DFT results

clean (001)-oriented monoclinic HfO2 surface, F atom (bonded to 2 Hf of the surface; one of 2 alike) of reacted XeF2 (split into Xe (on Hf) and 2 × F (on Hf)), at a coverage of 0.95/nm² / r2SCAN+rVV10 (remark: the surface is metastable, as it has a lower form; other products may be lower) / d_min(F_ads–Hf_surf) 2.10 Å / longest F–Hf(surf) bond length 2.16 Å / height along the surface normal, measured from the adsorbate-free slab's topmost heavy atom 0.2 Å